DFT results

harmonic transition-state theory on RPBE//rev-vdW-DF2 predicts that the reaction Ir(cod)* + O* → Ir(cyclo[CCH2CH2CHCHCH2CH2CH])* + OH* on Ir(211) (cod: 1,5-cyclooctadiene) has a log10 of the forward rate constant in s⁻¹ at 200 °C, per site at unit coverages of 1.7, a log10 of the forward rate constant in s⁻¹ at 300 °C, per site at unit coverages of 3.6, a log10 of the forward rate constant in s⁻¹ at 400 °C, per site at unit coverages of 5.0 and a log10 of the reverse rate constant in s⁻¹ at 300 °C, per site at unit coverages of 1.5.

r2SCAN+rVV10 predicts that Co_Se in free-standing monolayer 2H-WSe2 (remark: a lower bound, as the guest's own compounds aren't counted; not checked against measurements) has a formation enthalpy of the neutral defect, ΔHf(q = 0), W-rich, Co chemical potential set by hcp Co of 3.16 eV and a formation enthalpy of the neutral defect, ΔHf(q = 0), Se-rich, Co chemical potential set by hcp Co of 3.97 eV.

r2SCAN + spin-orbit coupling + Boltzmann transport gives MoP (P-6m2) (remark: the same calculation in r2SCAN missed its lab check) an electrical resistivity due to phonon scattering at 373 K, current along a of 16.4 μΩ-cm, an electron-phonon resistivity at 373 K along [001] of 12.2 μΩ-cm and a directionally averaged electron-phonon resistivity at 373 K of 14.7 μΩ-cm.

transition-state theory on optB88-vdW//r2SCAN+rVV10 predicts that the reaction Ru(CO)3(dmbd·H)* + H2 → RuH(CO)3(dmbd·H)* + H* (with that H on an atom that held the fragment) on methylated amorphous SiO2 (a model of SiOCH), with 2.8 Si-CH3 and 1.4 OH per nm², carrying the product of O-H* + Ru(dmbd)(CO)3 → O-Ru(CO)3(dmbd·H)* (surface cell area 1.45 nm², p = 10 Pa) (remark: not checked against measurements; one patch of a glass that a learned potential made; the product can fall back, so it assumes a further step that takes 1 s; the slab may have a lower form; with estimated vibrations) has a log10 of the site-normalized net reaction rate in s⁻¹ at 150 °C, with competing channels neglected of -16.8, a log10 of the site-normalized net reaction rate in s⁻¹ at 250 °C, with competing channels neglected of -15.5, a log10 of the site-normalized net reaction rate in s⁻¹ at 350 °C, with competing channels neglected of -14.7 and a log10 of the site-normalized net reaction rate in s⁻¹ at 450 °C, with competing channels neglected of -14.1.

RPBE ΔSCF on r2SCAN+rVV10 geometries predicts that a C atom (in C2H5Al; bonded to 2 H, C and Al) of reacted AlEt3 (split into C2H5Al (on W) and 2 × C2H5 (on W)) on bare W(110) (coverage 0.88 per nm²) (remark: not checked against measurements; other products may be lower; a charge-transfer final state, so the main line may lie higher) has a core-level C 1s binding-energy shift (relative to C bonded to 2 H, C and Al in gaseous AlEt3, after adding the adsorbate-free surface's work function) of -0.90 eV.

LC-ωPBE-D3(BJ)/SMD//B3LYP-D4 predicts that aqueous-phase Ta–O bond scission by HF + H3O⁺ in the Ta2O5 model cluster TaO(OH)2-OTaO(OH)2 (route starting with metal binding of the new group, in 1 M pre-associated etchant with 3 extra explicit solvent waters) (remark: this method missed its lab check; includes the metal's uptake of water; the metal may hold too few waters; forms with a further bridge, which can be much lower, were left out) has a Gibbs energy ΔG of the post-reactive complex relative to the reactants at infinite separation (25 °C) of -96.6 kJ/mol.

r2SCAN+rVV10 predicts that a stack of α-In2Se3 (fourfold side down), α-In2Se3 (fourfold side down) and α-In2Se3 (fourfold side up) (bottom to top) in AbBcA CaAbC BaCcB stacking (sites lettered from the bottom, anions in capitals) (remark: not checked against measurements; rough, as the gap is nearly or fully closed) has a perpendicular separation of neighbouring atomic planes across the gap between layers 1 and 2 from the bottom of 3.139 Å and a perpendicular separation of neighbouring atomic planes across the gap between layers 2 and 3 from the bottom of 3.061 Å.

LAK on r2SCAN geometries predicts that an In atom (bonded to 6 O; 2.73 Å from the defect) at interstitial H (charge +1; as a hydroxyl; nearest metals In at 2.3 Å, Ga at 2.6 Å, In at 2.6 Å, In at 2.7 Å and Ga at 2.9 Å) in a-In–Ga–Zn–O with cation ratio In:Ga:Zn = 2:2:1 (remark: such values missed their lab check, which had only other elements; a learned potential made the glass; the sign means little, as η is near 1) has a ¹¹⁵In NMR quadrupolar coupling parameter C_Q of 198 MHz.

PBEsol + Boltzmann transport with electron-phonon scattering gives B2 ScCu (remark: the same calculation in r2SCAN missed its lab check) an electron-phonon resistivity ρe-ph at T = 295 K of 21.2 μΩ-cm and a phonon-limited electron mean free path at 295 K, calculated as ρλ divided by the phonon-limited resistivity of 4.49 nm.

LAK on r2SCAN geometries gives an O atom (bonded to 3 Ga; 2.80 Å from the defect) at an O vacancy holding one H (charge +1; as H on metal; the missing O was bonded to 2 In, 1 Ga and 1 Zn; nearest metals Ga at 1.7 Å, In at 2.4 Å, Zn at 2.6 Å, In at 2.8 Å and Zn at 3.2 Å) in amorphous form of InGaZnO4 (remark: such values missed their lab check; a learned potential made the glass) a ¹⁷O C_Q of 4.80 MHz.

HSE06 on r2SCAN geometries gives a Zn atom (bonded to 4 O; 3.38 Å from the defect) at an O vacancy holding one H (charge -1; as H on metal; the missing O was bonded to 1 Ga and 2 Zn; nearest metals Zn at 1.6 Å, Zn at 1.7 Å, Zn at 2.1 Å, Zn at 2.2 Å and Zn at 3.3 Å) in amorphous In-Ga-Zn oxide (In:Ga:Zn = 1:1:4) (remark: such values missed their lab check; a learned potential made the glass; it may ionize in a larger cell; metals trap two of the electrons, and in HSE06 such forms are almost never as stable as charge +1; includes a lasting rearrangement of the glass) a ⁶⁷Zn quadrupole coupling C_Q (eQV_zz/h) of 18.6 MHz.

detailed balance with unit sticking on optB88-vdW//rev-vdW-DF2 gives ring-closed CH(SiCl3)CHCHCHCH adsorbed on the silicon-terminated (10-12) face of NbSi2 (remark: the same calculation in rev-vdW-DF2 missed its lab check on binding energies) a log10 of the thermal desorption rate constant k_des in s⁻¹ at 200 °C of 5.1, a log10 of the thermal desorption rate constant k_des in s⁻¹ at 300 °C of 7.5 and a log10 of the thermal desorption rate constant k_des in s⁻¹ at 400 °C of 9.2.

RPBE on rescaled r2SCAN geometries predicts that a suspended (110)-oriented film, 1.17 nm in thickness, of gold (Fm-3m, no. 225) (8-atomic-layer-thick film) has a N(EF) of 0.314 states/(eV atom).

r2SCAN+rVV10 predicts that a 5-layer stack of WS2 in AbA BcB CbC BaB AbA stacking (registry given bottom first, anions in caps) (remark: not checked against measurements) has a VBM at Γ relative to the vacuum level above of -5.362 eV, a fraction of the VBM probability density in layer 1 from the bottom of 3 %, a fraction of the VBM probability density in layer 2 from the bottom of 16 %, a fraction of the VBM probability density in layer 3 from the bottom of 35 %, a fraction of the VBM probability density in layer 4 from the bottom of 36 % and a fraction of the VBM probability density in layer 5 from the bottom of 10 %.

optB88-vdW//rev-vdW-DF2 predicts that the reaction cymene* → cyclo[C(CH(CH2)(CH3))CHCHC(CH3)CHCH]* + H* on Ru(10-15) (cymene: p-cymene) (remark: not checked against measurements) has an energy change of the surface reaction, each species adsorbed on its own of -0.37 eV.

DFT-HSE06 gives N on O's site in cubic Y2O3 (Ia-3) (charge +3, spin 1, about C1 symmetry) (remark: this charge is never the stable one) a N↑ − N↓ summed over all N atoms of 1.30 electrons, a N↑ − N↓ summed over all O atoms of 0.64 electrons and a N↑ − N↓ summed over all Y atoms of 0.06 electrons.